Computed values

According to PBEsol, tetragonal ZrSiS (space group P4/nmm, No. 129) (ε_biax = -2% in the (110) plane) has an E_strain of 15.06 meV/atom and a ⟨σ∥⟩ (tension positive) of -7.533 GPa.
According to MACE-MPA-0 (machine-learned potential), rhombohedral Ru3Ir2Ni2 (space group R-3m, No. 166) (ε_biax = +1% in the (10-10) plane) has an E_strain of 4.180 meV/atom and a ⟨σ∥⟩ (tension positive) of 4.909 GPa.
At the PET-OMat-S (machine-learned potential) level, Ti8C2N3 (space group C2/m) (+0.75% biaxial strain in the (001) plane) shows an E_strain of 1.470 meV/atom and a ⟨σ∥⟩ (tension positive) of 2.531 GPa.
According to MACE-MPA-0 (machine-learned potential), orthorhombic Sc6AlGaO2 (space group Fmmm, No. 69) (-1.5% strain along [010], no Poisson relaxation) has an E_strain of 2.101 meV/atom and a uniaxial tensile stress (negative in compression) of -2.665 GPa.
At the PET-MAD-S 1.6+D3(BJ) (machine-learned potential) level, monoclinic W4S4Te3Se (space group Cm, No. 8) (-2.4% strain along [010], no Poisson relaxation) shows an E_strain of 7.396 meV/atom and a uniaxial tensile stress (negative in compression) of -4.893 GPa.
At the PET-OMat-S (machine-learned potential) level, rhombohedral In6GaAs6Sb (space group R3m, No. 160) (ε_biax = +3.6% in the (0001) plane) shows an E_strain of 21.93 meV/atom and a ⟨σ∥⟩ (tension positive) of 3.095 GPa.
At the r2SCAN level, orthorhombic Sc2IrCoGa4 (space group Amm2, No. 38) (ε_biax = +2% in the (001) plane) shows an E_strain of 8.564 meV/atom and a ⟨σ∥⟩ (tension positive) of 4.310 GPa.
According to MS1, tetragonal Pb3SnSe2Te2 (space group P4/mmm, No. 123) ([110] axis strained uniaxially by -0.75%) has an E_strain of 0.752 meV/atom and a uniaxial tensile stress (negative in compression) of -0.981 GPa.